crystal, space group, system, method, remark, result
N diffusion into the Ru(0001) surface, -, "θ_N = 10.5 nm⁻² (6 atoms/cell), least-bound atom, IS: lowest subsurface minimum at depth ≤ 2.15 Å, FS: lowest minimum at depth 2.15–4.3 Å, rest of the adlayer still adsorbed", RPBE on rescaled rev-vdW-DF2 geometries, not checked against measurements, "effective barrier for the overall process, ZPE not included 1.58 eV"
the reaction Rh(CH2CHCH2)(CH2CHCH)* → Rh(CH2CHCH2)* + CH2CHCH* on Rh(111), -, -, harmonic transition-state theory on rev-vdW-DF2, this method missed its lab check on barriers; the saddle has no imaginary mode on a rigid slab, log10(kf/s⁻¹) at 200 °C 9.1; log10(kf/s⁻¹) at 300 °C 9.8; log10(kf/s⁻¹) at 400 °C 10.4; log10 of the reverse reaction rate per site in s⁻¹ at unit coverages and 300 °C 12.3
polar orthorhombic (Pca21) Hf0.5Zr0.5O2 with Y on 18.8% of the cation sites and compensating vacancies on 4.69% of the O sites, -, "stress-free, one quasi-random Hf13Zr13Y6O61 cell", LDA, the polar phase is strongly distorted; a more distorted form of the stress-free polar phase is lower, a-axis length 5.179 Å; b-axis length 5.077 Å; lattice constant c 5.077 Å
gas-phase dissociation SiF4(PMe3) → SiF3(PMe3) + F, -, -, B2GP-PLYP-D3(BJ)//ωB97X-D3(BJ), not checked against measurements, dissociation energy at 0 K 6.52 eV
additional magnesium atom in the amorphous LaAlO₃ matrix, -, "q = +2, mean over supercells", r2SCAN, not checked against measurements; a learned potential made the glass; a lower path may be missing, ΔE‡ for 10 Å migration from the lowest-energy site 2.87 eV
gas-phase dissociative ionization e⁻ + InCl(NEtMe) → In(NEtMe)⁺ + Cl + 2 e⁻, -, -, ωB97M-V//ωB97X-D3(BJ), not checked against measurements, 0 K thermochemical limit for the reaction 9.27 eV
4H-SiC, P63mc, "Be on C's site, in its lowest form at each charge", HSE06, not checked against measurements, "formation energy change ΔE_form at the VBM for defect charge -1 and a -1.5% hydrostatic change in cell volume 212 meV; formation energy change ΔE_form at the VBM for defect charge -1 and a +1.5% hydrostatic change in cell volume -212 meV; E_form(ε_biax = -2%) − E_form(ε_biax = 0), (001) plane, q = -1, EF = EV 306 meV; E_form(ε = -1%) − E_form(ε = 0), uniaxial σ ∥ [100], q = -1, EF = EV, lowest-energy orientation -58 meV; E_form(ε = +1%) − E_form(ε = 0), uniaxial σ ∥ [100], q = -1, EF = EV, lowest-energy orientation -173 meV"
Al₃Ti, #139, "isolated 0.79 nm thick (101) slab, D022 structure, 9 atomic layers, both faces Al-terminated and cut 0.87 Å above the next Al layer", r2SCAN, -, "relaxed interlayer spacing d_1,2 (layers numbered from the top) 0.710 Å; relaxed interlayer spacing d_2,3 (layers numbered from the top) 0.861 Å; relaxed interlayer spacing d_3,4 (layers numbered from the top) 0.938 Å"
"H-terminated Si(001)-(2×1) apart from the reaction site, with one subsurface As atom directly below the reaction site", -, "reaction SiHCl3(g) → SiHCl2* + Cl* (dissociative adsorption) at the two atoms of one dimer (bare Si and bare Si), surface supercell of 2.36 nm²", transition-state theory on r2SCAN+rVV10, this method missed its lab check on barriers, "log10 of the reaction rate per free site in s⁻¹ from the gas at 1 Torr and 400 °C 1.0; log10 of the reaction rate per free site in s⁻¹ from the gas at 1 Torr and 600 °C 1.0; log10 of the reaction rate per free site in s⁻¹ from the gas at 1 Torr and 800 °C 1.1; log10 of the reaction rate per free site in s⁻¹ from the gas at 1 Torr and 1000 °C 1.1; lg(k/s⁻¹), adsorbed state → TS, at 400 °C 9.5; lg(k/s⁻¹), adsorbed state → TS, at 600 °C 9.9"
AlN, -, "Au(Al) center, most favourable atomic arrangement for each defect charge", DD-r2SCAN, not checked against measurements, "V_rel (q = -2, EF = VBM) 11.7 Å3; trace of the relaxation volume tensor for q = -2, EF at the CBM -2.3 Å3; strain derivative of the defect formation energy, dE_f/dε, for biaxial tension in the (001) plane, q = -2, EF at the VBM -425 meV/%; strain coefficient of the formation energy for uniaxial stress along [100], tension positive, charge state q = -2, EF = VBM -151 meV/%"
dmap adsorbed on Ni-terminated δ-Ni2Si(100) (axes b < a < c), -, dmap: 1-dimethylamino-2-propoxide, optB88-vdW//rev-vdW-DF2, the same calculation in rev-vdW-DF2 missed its lab check, "E_f (vs. CH₄(g), H₂O(g), NH₃(g), H₂(g)) 2.46 eV"
amorphous oxide with a metal composition of In:Ga:Zn = 1:3:2, -, "In atom (neighbours O at 2.08, 2.11, 2.11, 2.15 and 2.20 Å; nearest metal In at 3.21 Å), pristine structure from quench run 7", HSE06 ΔSCF on r2SCAN geometries, not checked against measurements; a learned potential made the glass, In 3d core-level binding energy shift relative to the In average in the defect-free film -0.46 eV
rs-Al₀.₆₇Sc₀.₃₃N with 8.33 cation% Ga, -, "fully relaxed, single Al₂₈Sc₁₆Ga₄N₄₈ SQS", r2SCAN, -, a-axis length 4.232 Å
a shorted capacitor of wurtzite Al0.67Sc0.33N (0001) between Ta(111) electrodes, -, "8 cation planes thick, ordered alloy with zigzag chains of the rarer cation, bcc Ta strained to fit the film, single domain", r2SCAN+rVV10, not checked against measurements; the electrode is strained by up to 5.3%; an electrode reconstructed; an interface reacted, "zero-field Pz of the mid-film structure (layered hexagonal reference) 102.9 μC cm⁻²; D at the film center 101.5 μC cm⁻²; mid-film strain along the film normal, referenced to bulk with identical in-plane lattice constants -0.3 %"
w-AlN:La with La at 33.3% of cation sites, -, "film orientation (0001), +1% biaxial strain, Al₃₂La₁₆N₄₈ simulation cell, one quasi-random structure", r2SCAN+rVV10, -, crystal volume per cation-sublattice site 26.98 Å3; lattice constant ratio (c/a) 1.570; average internal parameter u 0.3867; mean in-plane stress (tensile positive) 2.2 GPa
hydrogen-terminated germanium (111) with one Ge-H bond per top-layer atom, -, "etch step (*Ge)3GeH + HF(g) + NH3(g) → (*Ge)3GeF + H2(g) + NH3(g) (HF replacing H, with NH3 as the proton's relay), in-plane cell area of 1.25 nm²", HSE06-D3(BJ)//r2SCAN+rVV10 with a CCSD(T) cluster correction, r2SCAN+rVV10 missed its lab check on barriers, "intrinsic activation barrier (referenced to the adsorbed reactants) 1.64 eV; saddle-point energy relative to the separated-reactant asymptote 0.93 eV; Ea,rev (from adsorbed products) 1.45 eV"